DFT results

| Formula | System | Method | Remark | Ni-N bond length within the adsorbate [Å] | N-O bond length within the adsorbate [Å] |
|---|---|---|---|---|---|
| NiCp(NO) adsorbed on Ni/Si-terminated NiSi(111) precovered with 2.6 N(CH3)2 per nm² | lateral cell area: 1.16 nm² | rev-vdW-DF2 | the layer rearranges into a higher form than its reference, and a lower one may exist; an adsorbed state may be short-lived | 1.91 | 1.49 |